Computed values

monoclinic AlTaO4 (aluminum tantalate) in C2/m; r2SCAN (remark: doubtful); effective mass of electrons 1.25 m_0
trigonal Y4Ga3AlN8 in P3m1; PBEsol; effective mass of electrons 0.25 m_0
MgGeO2 in P4/nmm; r2SCAN; effective mass of electrons 0.52 m_0
orthorhombic magnesium silicon nitride, +3% equibiaxial strain in (010), other strain components zero; PBEsol; effective mass of electrons 0.33 m_0
Ga8PAs7 in Cm; PBE; effective mass of electrons 0.02 m_0
Mg4SnGeSi2O12 in P1; LDA; effective mass of electrons 0.47 m_0
tetragonal Al3P2As in I-4m2; PBE (remark: doubtful); effective mass of electrons 0.34 m_0
Pb3Hf2SnO9 in P4mm; PBE; effective mass of electrons 0.33 m_0
orthorhombic Al3GaSb2As2 in Cmm2; LDA; effective mass of electrons 0.12 m_0
CsCu2Br3 in Cmcm, on the lattice of CsCu2I3; GLLB-SC; effective mass of electrons 0.45 m_0
InAlSb2 in P-4m2; PBE+D3(BJ); effective mass of electrons 0.04 m_0
monoclinic Na5Cl3I2 in C2/m, under biaxial strain of -0.5% in the (001) plane; PBE; effective mass of electrons 0.35 m_0
orthorhombic Ba2CaSn3O9 in Amm2; LAK; effective mass of electrons 0.21 m_0
rhombohedral AgSbS2 (silver antimony sulfide) in R-3; PBEsol; effective mass of electrons 0.42 m_0
wurtzite gallium arsenide; PBEsol; effective mass of electrons 0.02 m_0; vs experiment: GaAs (zincblende, F-43m): electron mass 0.066 m_e (300 K)
orthorhombic MgZrTiO5 in Amm2, +1.5% shear, axes [100] and [010]; r2SCAN (remark: doubtful); effective mass of electrons 2.94 m_0
Bi2Se2Te, two-dimensional (2D) nanosheet; LDA; effective mass of electrons 0.09 m_0
HfTi3O8 in Cmmm, +4.5% biaxial strain in the (010) plane; PBE+U (remark: doubtful); effective mass of electrons 0.96 m_0
α-Si3N4 in P31c, +2.4% uniaxial strain along [0001], other dimensions held; PBE; effective mass of electrons 0.41 m_0; vs experiment: Si3N4 (amorphous): electron mass 0.5 m_e (film, approximate value)
monoclinic ScTaO4 (scandium tantalate) in P21/c, -3.6% equibiaxial strain in (001), other strain components zero; optB88-vdW; effective mass of electrons 1.62 m_0
orthorhombic Ba2SrTi3O9 in Cmmm, P = 16 GPa; PBE; effective mass of electrons 0.55 m_0
tetragonal HfTiSi2O8 in I-4m2, under biaxial strain of -1.2% in the (001) plane; PBEsol (remark: doubtful); effective mass of electrons 3.14 m_0
tetragonal HfZr2TiO8 in I-4; WC (remark: doubtful); effective mass of electrons 2.75 m_0
YInSi2O7 in C2, -3% uniaxial strain along [001], other dimensions held; PBE; effective mass of electrons 0.48 m_0